Calculated properties

1. monoclinic MnPtS<sub>4</sub> [P2/m]: rev-vdW-DF2 density 5.886 g/cm³, average nearest-neighbor distance 2.349 Å, lattice parameter a 5.118 Å, lattice constant b 3.469 Å, c 6.011 Å, β angle of the conventional unit cell 90.01 deg
2. SrZrO3 [Imma]: PBE density 5.317 g/cm³, average nearest-neighbor distance 2.191 Å, lattice parameter a 5.865 Å, lattice constant b 8.232 Å, c 5.870 Å, ⟨d<sub>NN</sub>⟩ (Zr site, 6-fold coordination) 2.110 Å [experiment: SrZrO3 (Pnma): density = 5.48 g/cm³]
3. CdZn2O3 [Cm], +3.6% biaxial strain in the (001) plane: PET-OMat-S (machine-learned potential) strain energy per atom 19.00 meV/atom, direction-averaged in-plane stress σ<sub>ip</sub> (positive for tension) 5.941 GPa
4. monoclinic ScInSiGeO<sub>7</sub> [C2], ordering with C2 symmetry, 100% of pairs unlike: PBE m<sub>e</sub>* 0.43 m_e
5. rhombohedral NiPSe<sub>3</sub> (nickel phosphorus triselenide) [R3], (0001) plane strained biaxially by +1.5%: LDA computed electronic band gap 0.26 eV [experiment: unstrained NiPSe3 (C2/m): optical gap = 1.2 eV]
6. In8GeSiO16 [P-1]: PBEsol (remark: doubtful) directional harmonic mean hole mass ⟨1/m<sub>h</sub>*⟩⁻¹ 5.230 m_e
7. vacancy-ordered double perovskite cesium tin(IV) iodide: WC computed electronic band gap 0.20 eV
8. cubic Na<sub>2</sub>S (sodium sulfide) [Fm-3m], at 4 GPa: r2SCAN+rVV10 computed minimum direct band gap 3.435 eV
9. ZrFe6Ge6 [P6/mmm], +1.5% shear strain between [1-100] and [11-20]: PBE total magnetic moment per atom 0.86 μB/atom
10. orthorhombic LaAl<sub>2</sub> (lanthanum dialuminide) [Cmmm]: PBE near-Fermi-level density of states (DOS, window half-width ≈ 0.2 eV) 0.638 states/eV per atom
11. HfMoSeTe3 [P3m1]: rev-vdW-DF2 density 7.758 g/cm³, average nearest-neighbor distance 2.742 Å, lattice parameter a 3.644 Å, c 13.70 Å, ⟨d<sub>NN</sub>⟩ (Hf site, 6-fold coordination) 2.771 Å
12. TaNbO5 [P21/m], +0.8% biaxial strain in the (001) plane: PBE longest center-to-vertex distance in the Nb coordination polyhedron 2.208 Å, ε<sub>⊥</sub> (normal to the (001) plane) -0.651 %